First-principles data

A (11-20)-oriented surface of ZnSiN$_2$ in P3m1 (9.2 Å thick) was studied in PBE0@PBE, where its ionization potential equals 6.55 eV.
A two-dimensional crystal of Sc$_2$Ge$_2$Se$_5$ in P-3m1 (2L) was studied in DFT-LDA, where its ionization potential equals 5.99 eV.
The (11-20) surface of Ca2NH in P-3m1 (10.4 Å film) was studied in DFT-LDA, where its ionization potential equals 2.78 eV.
Within WC, a (10-10)-oriented surface of GaAl$_5$N$_6$ in P31m (14.1 Å thick) is found to have an ionization potential of 5.87 eV.
A two-dimensional crystal of Al$_2$SeS in P3m1 (4L) was studied in DFT-LDA, where its ionization potential equals 5.77 eV.
Within HSE06@PBE, a (0 0 1)-oriented surface of B1 NaH (21.6 Å thick) is found to have an ionization potential of 4.92 eV.
Within GGA-PBE, a (0 1 0)-oriented surface of RbAgHfTe$_3$ in P2$_1$/m (4.2 Å thick) is found to have an ionization potential of 5.18 eV.
Within GGA-PBE, a (11-20) film of MgZnO2 (about 8 Å thick ({110} on the underlying cubic axes), with Hg for the outermost Zn) is found to have an ionization potential of 4.92 eV.
Within GGA-PBE, a (1 1 0)-oriented surface of TiNiSi in F-43m (9.9 Å thick) is found to have an ionization potential of 4.13 eV.
A (0 0 1)-oriented surface of SnGeO$_4$ in P2/c (10.1 Å thick) was studied in HSE, where its ionization potential equals 8.61 eV.
A sheet of In2SeS was studied in r²SCAN (remark: doubtful), where its ionization potential equals 6.49 eV.
A (1 1 0)-oriented surface of MgCdTe$_2$ in I-42d (9.1 Å thick) was studied in GGA-PBEsol, where its ionization potential equals 5.61 eV.
The (11-20) surface of MgInAlO4 in R3m (4.9 Å film) was studied in GGA-PBEsol, where its ionization potential equals 5.65 eV.
A (0 1 0)-oriented surface of Cd$_3$ZnSe$_2$Te$_2$ in Cm (6.6 Å thick) was studied in PW91, where its ionization potential equals 5.47 eV.
Within GGA-PBEsol, a (0001)-oriented surface of α-Ga$_2$O$_3$ in R-3c (9.0 Å thick) is found to have an ionization potential of 6.95 eV.
Within GGA-PBE, a K4PtNiH4(110) slab in P4/mmm (5.7 Å film) is found to have an ionization potential of 2.14 eV.
A (11-20)-oriented surface of Hg$_4$CdSeTe$_4$ in R3m (4.6 Å thick) was studied in r²SCAN+rVV10, where its ionization potential equals 5.29 eV.
Within HSE06@PBE, the (0001) surface of InGaO3 in R-3 (18.8 Å film) is found to have an ionization potential of 7.48 eV.
A (110)-oriented slab of InSb (roughly 9 Å in thickness, outermost Sb sites occupied by As) was studied in r²SCAN+D3(BJ), where its ionization potential equals 4.95 eV.
A (11-20)-oriented surface of InScO$_3$ in R3c (10.9 Å thick) was studied in r²SCAN, where its ionization potential equals 6.80 eV.
Within PBE0@PBE, a two-dimensional crystal of paraguanajuatite (Bi$_2$Se$_3$) (layer count 1) is found to have an ionization potential of 6.63 eV.
A sheet of WSSe in R3m (3 layers) was studied in r²SCAN (remark: doubtful), where its ionization potential equals 5.87 eV.
Within PBE+D3(BJ), a (1 0 0)-oriented surface of tetragonal LaOCl (4.1 Å thick) is found to have an ionization potential of 6.93 eV.
Within PBE+D3(BJ), a sheet of SnGeSe4 in C2/m (2 layers) is found to have an ionization potential of 5.68 eV.